Simulation summary

* 4H-silicon carbide in P63mc, No. 186, Mg–P complex (Mg_Si–P_C), 4H polytype, charge +2, spin 3/2, on the quasi-cubic site of C and the quasi-cubic site of Si, about C3v symmetry, nucleus: C with 4 Si at 1.85 to 1.89 Å, 2.97 Å from the atom with the most spin, mean of 6 alike: DD-PBE0 on HSE06 geometries isotropic ¹³C hyperfine coupling a 1.02 MHz, axial ¹³C hyperfine coupling b (A∥ = a + 2b) 0.88 MHz, net spin on the atom (in its Voronoi cell) 0.022 electrons
* B-niobium(V) oxide, Au-for-Nb substitution (Au_Nb): r²SCAN with HSE06 band edges (remark: spin-orbit coupling matters here, and is left out; less sure for a partly filled d or f shell; the host's gap is unsure) transition level above valence band (+4/+3) 0.58 eV, transition level below conduction band (+4/+3) 3.48 eV, transition level above valence band (+3/0) 1.19 eV, transition level below conduction band (+3/0) 2.87 eV, transition level above valence band (0/-2) 2.25 eV, transition level below conduction band (0/-2) 1.82 eV
* A-type lanthana, Hf–vacancy complex (Hf_La–V_O), charge -2, spin 3/2, on the O site with 4 La at a mean 2.39 Å, about C3v symmetry, nucleus: La with 7 O at 2.36 to 2.80 Å, 3.69 Å from the atom with the most spin: HSE06 (remark: the ground state is unsure) net spin on the atom (in its Voronoi cell) 0.149 electrons, net s spin on the atom (in its PAW sphere) 0.004 electrons, net p spin on the atom (in its PAW sphere) 0.009 electrons, net d spin on the atom (in its PAW sphere) 0.038 electrons, net f spin on the atom (in its PAW sphere) 0.018 electrons
* tantalum nitride in P-62m, No. 189, interstitial B atom (B_i), another low-energy site, B kicks out an N and takes its site, B next to 1 N, host N displaced off lattice sites, 0.29 Å from the nearest ideal N site: RPBE on rescaled r²SCAN geometries (remark: not checked against measurements) relative energy (above r2SCAN's most stable site, which has B next to 1 N, host N displaced off the lattice sites; without zero-point energy) 0.06 eV
* aluminum arsenide in F-43m, No. 216, Al knock-on, 9.95 eV PKA bonded to 4 As, 144-atom supercell, 0 K, recoil along [0.34 0.92 -1], 49° from the direction to a bonded neighbor, impact parameter 1.0 Å relative to the Al atom 3.9 Å ahead, single trajectory: r²SCAN molecular dynamics time of the highest potential energy 139.2 fs, distance of the struck atom from its site (at the highest potential energy) 4.82 Å, closest Al-Al approach in the cell 2.46 Å, closest Al-As approach in the cell 2.02 Å, closest As-As approach in the cell 3.21 Å
* Al_Hf–V_O defect pair at a 90° head-to-tail domain wall on the (011) plane of ferroelectric HfO2 (Pca21), a twin that exchanges b and c, by the operation (a,c,b), charge +1, defect at (0.5, 0, 0.5) and (0.25, -0.25, 0.75) of the non-polar parent's cell, 3-fold O site, one defect per 74 Å² of wall, wall moving with oxygen staying in its cation tetrahedron: LDA on r²SCAN+rVV10 geometries (remark: not checked against measurements; the periodic cell distorts the wall's potential step; the wall slides freely from some places; only estimated from the clean wall's barrier; uncorrected for its images' field, which can attract the wall) highest overall climb for the wall to pass the defect (easier direction) 0.569 eV, highest overall climb for the wall to pass the defect (harder direction) 1.525 eV
* a single Co adatom on two layers of pseudomorphic Ir on Rh(111): r²SCAN+rVV10 (remark: this method missed its lab check on metal adatoms; the program warned about an electronic state; the slab's magnetism may be an artefact; the added element's arrangement is assumed) adsorption energy from the free atom (negative if bound) -4.143 eV
* second intermediate in the aqueous cleavage of the Si-Si bond of Si(OH)3-Si(OH)3 (a cluster model of silicon) by HF, 3 further explicit waters, etchant at 1 mol/L, associative path; at this point: with the bond broken and a new group on the center: B3LYP-D4/C-PCM Si-Si distance (bond to the leaving group) 4.221 Å, Si-F distance (new bond) 1.611 Å, angle between the new bond and the bond to the leaving group 168 degrees
* a 5-layer stack of InSe in AbbA BccB AbbA BccB CaaC stacking, sites lettered from the bottom, anions in capitals: r²SCAN+rVV10 spacing between the facing atomic planes of layers 1 and 2 (from the bottom) 3.119 Å, spacing between the facing atomic planes of layers 2 and 3 (from the bottom) 3.115 Å, spacing between the facing atomic planes of layers 3 and 4 (from the bottom) 3.114 Å, spacing between the facing atomic planes of layers 4 and 5 (from the bottom) 3.118 Å
* the reaction Si3H8* → SiH3SiHSiH3* + H* on Si-terminated NbSi2(10-12) precovered with 5.2 I per nm², 1.53 nm² cell: harmonic transition-state theory on rev-vdW-DF2 (remark: this method missed its lab check on clean surfaces' barriers; the surface itself rearranges; the layer rearranges into a higher form than its reference, and a lower one may exist) log10 of the backward rate constant in s⁻¹ (300 °C, per site at unit coverages) 6.1
* O-covered Ir(111) (0.25 ML, fcc sites, 2×2), C atom (bonded to 3 H and C; one of 2 alike) of intact adsorbed iPrOH, surface coverage 0.98 nm⁻²: r²SCAN ΔSCF on r²SCAN+rVV10 geometries (remark: not checked against measurements; the hole is probably overscreened in this small cell) core-level C 1s binding-energy shift (relative to C bonded to 3 H and C in gaseous iPrOH, a mean over 2 such atoms, after adding the adsorbate-free surface's work function) -0.15 eV, final-state (screening) part of the C 1s shift (relative to C bonded to 3 H and C in gaseous iPrOH, a mean over 2 such atoms, after adding the adsorbate-free surface's work function) -1.43 eV
* gaseous La(NEtMe)2, name: bis(ethylmethylamido)lanthanum: ωB97M-V//ωB97X-D3(BJ) (remark: not checked against measurements) adiabatic ionization energy (the cation is rearranged) 4.35 eV
* zinc telluride, interstitial Fe atom (Fe_i): r²SCAN+rVV10 Bader charge of the Fe atom (defect charge +2) 0.82 e, Bader charge of the Fe atom (defect charge +1) 0.56 e
* Zn2SnO4 in P4122, interstitial Ar: r2SCAN (remark: the guest may have taken a host atom's site; this charge state isn't settled) distance from the Ar atom to its nearest neighbour, Zn (charge +3) 2.58 Å
* layered hexagonal (held flat) GaN with Mg on 16.7% of the cation sites and Ti on 16.7% of the cation sites, clamped to the wurtzite phase's (0001) plane at -2% biaxial strain, one quasi-random Ga32Mg8Ti8N48 cell: r²SCAN+rVV10 effective coordination number of N 3.2, mean bond length of N 1.853 Å
* HfO2/SiO2/Si(001), Hf atom (bonded to 6 O at 1.95 to 2.34 Å; 2.5 Å from the defect's centre; 0.6 Å into the amorphous HfO2 from the SiO2/HfO2 interface nearest the channel's upper face) at an O vacancy (charge +2; 1.6 Å into the amorphous HfO2 from the SiO2/HfO2 interface nearest the channel's upper face) in a stack: PBEsol ΔSCF on HSE06 geometries (remark: atoms' shifts narrowly missed their lab check; one small model of the interface; includes a wider rearrangement of the stack; atoms move off their sites; the defect has rebonded away from its first site; a final state kept from drawing electrons into an empty level; the frozen core made Hf's shifts 21% too large in test molecules) core-level Hf 4f binding-energy shift (relative to the mean line inside the amorphous HfO2 without the defect) 0.09 eV, initial-state part of the Hf 4f shift (relative to the mean line inside the amorphous HfO2 without the defect) -0.12 eV, final-state (screening) part of the Hf 4f shift (relative to the mean line inside the amorphous HfO2 without the defect) 0.21 eV
* Cu(100) clean surface, reaction N2H4 → NHNH2* + H* (dissociative adsorption), surface cell area 1.01 nm²: r²SCAN+rVV10 (remark: this method missed its lab check on barriers) activation barrier (from the adsorbed state) 1.05 eV, transition-state energy (relative to the separated reactants) -0.17 eV, reverse barrier 1.09 eV
* gas-phase formation of SiHCl(CH2CH3)2 and Zn(C2H5)Cl from SiHCl2CH2CH3 and Zn(C2H5)2 via ligand exchange: r²SCAN-D4//ωB97X-D3(BJ) (remark: not checked against measurements) reaction enthalpy at 298 K -73.2 kJ/mol
* one sulfur atom introduced into the amorphous WSi2 structure, in one cell, at the most stable site, with nearby atoms Si 2.32, W 2.37, W 2.43, W 2.56, Si 2.58 Å away, without zero-point energy: RPBE on rescaled r²SCAN geometries (remark: not checked against measurements; a most stable site has a host atom moved to another place, and a lower one may have been missed; a learned potential made the glass) solution energy at the most stable site (per atom, from triplet S2 gas) -0.02 eV
* NbOI2-type TaOF2 monolayer, geometry optimization started from a polar phase: HSE06 on r²SCAN+rVV10 geometries (remark: not checked against measurements; it has no polar well; another form is lower than the polar one) computed band gap 1.44 eV
* reaction Ti(CH3)2Cp2* → Ti(CH3)Cp2* + CH3* on Si-terminated C54-TiSi2(111) precovered with 8.8 Cl per nm², 1.82 nm² surface supercell: optB88-vdW//rev-vdW-DF2 (remark: the same calculation in rev-vdW-DF2 missed its lab check on clean surfaces' barriers; the surface itself rearranges; the layer rearranges into a lower form than its reference; the barrier may be far too high, as the path may not begin at the reactant's lowest pose; counts from the reactant's rearranged layer; the top may be too high, as its layer is in a higher form than the reactant's; may include a further rebuilding of the surface; no saddle, and the path may rise further) energy of the proposed path's top above the adsorbed reactant 0.83 eV
* SiO2(101) (α-cristobalite, single SiOH: 4.9 nm⁻²), S atom (in Cl3HSW; bonded to H and W) of the adsorbed product of the step O-WCl4* + H2S → O-WCl3(SH)* + HCl (earlier: WCl5 binds at O-H and loses Cl as HCl), surface coverage 0.61 nm⁻²: r²SCAN ΔSCF on r²SCAN+rVV10 geometries (remark: its lab check passed, but had no case like this; the product may have lower forms) core-level S 2p3/2 binding energy (from the vacuum level of the adsorbate-free surface, calibrated to one measured line) 169.13 eV
* monoclinic (P21/c) ZrO2 with Pr on 18.8% of the cation sites and compensating vacancies on 4.69% of the O sites, stress-free, one quasi-random Zr26Pr6O61 cell: LDA (remark: not checked against measurements) shortest edge of the pseudocubic cell 5.178 Å, middle edge of the pseudocubic cell 5.230 Å, longest edge of the pseudocubic cell 5.290 Å
* clean Ag(111) surface, adsorbed product of the step MoCl5 → MoCl4* + Cl*, surface coverage 0.87 nm⁻²: r²SCAN on r²SCAN+rVV10 geometries (remark: may be in another magnetic state; the product may have lower forms) work function with the adsorbate 5.18 eV